Simulation summary

With r2SCAN, we obtain for LuOsB2 in Pnma, no. 62 a ρ of 13.50 g/cm^3, a decomposition energy ΔE_d (compound minus competing phases) of -4 meV atom⁻¹, a cohesion energy of 6.89 eV per atom and a DOS at the Fermi level of 0.34 per eV per atom. With PBEsol, we obtain for a (111)-oriented surface of W3Re in Fm-3m, no. 225 a surface formation energy of 3.78 J m-2. With DD-RSH-CAM with spin-orbit coupling, we obtain for Al4GeO8 in C2/m, no. 12 a calculated bandgap energy of 8.14 eV. With r2SCAN, we obtain for a (001)-oriented surface of HfVSi in P4/nmm, no. 129 a surface formation energy of 2.44 J m-2. Calculations on Cd7Al8SnSb8Te8 in P1 with HSEsol yield an atomic volume of 31.3 Å3/atom. Calculations on FeNi12Ge3 in P4/mmm with r2SCAN yield a bulk modulus B of 213 GPa. With r2SCAN, we obtain for a neutral Y vacancy in Y3HfIr4 in P4/mmm a total magnetic moment change ΔM upon vacancy formation of 0.00 μB. Calculations on a (01-12)-oriented surface of Ba3Mn2IrO9 in R-3m, no. 166 with r2SCAN yield a surface formation energy of 1.00 J m-2. Calculations on Ba12V4O19 in C2/m, no. 12 with r2SCAN yield a bulk modulus B of 74 GPa. With r2SCAN, we obtain for a (102)-oriented surface of Cu3GaS4 in I-42m, no. 121 a surface formation energy of 0.57 J m-2. With r²SCAN+rVV10, we obtain for In7AlSb8 in F-43m, no. 216 an equilibrium crystal shape (ECS) elongation of 1, a degree of flatness of the equilibrium particle shape of 1, a Wulff area ratio A_{hkl}/A_total for the dominant form of 84 %, a Wulff-averaged surface energy of 0.59 J m-2, a formation energy of a 5 nm nanoparticle of -0.041 eV per atom and an equilibrium crystal shape (ECS) sphericity Ψ of 0.935. Calculations on Ti3Tc2Al in P4/mmm with r2SCAN yield an equilibrium crystal shape (ECS) elongation of 1, a degree of flatness of the equilibrium particle shape of 1.2, a Wulff area ratio A_{hkl}/A_total for the dominant form of 22.1 %, a Wulff-averaged surface energy of 2.42 J m-2, a formation energy of a 5 nm nanoparticle of -0.294 eV per atom and an equilibrium crystal shape (ECS) sphericity Ψ of 0.95. With r2SCAN, we obtain for a (111)-oriented surface of Co2TiSn in P4/mmm, no. 123 a work function φ of 4.07 eV. With derived from HSE06, and from the study of self-trapping (r²SCAN, with the carrier's self-interaction removed), with any spin-orbit correction, we obtain for RbPbAsO4 in Pnma, no. 62 a calculated bandgap with any SOC correction, minus the depth of the hole polaron level of 2.19 eV. Calculations on barium zinc oxysulfide in Cmcm, no. 63 with DD-RSH-CAM with spin-orbit coupling yield a calculated DD-RSH-CAM E_g(min. direct) − E_g(fundamental) of 0.35 eV. Calculations on HgZn11Mo12O48 in C2, no. 5 with r²SCANh yield a formation energy of -1.92 eV per atom.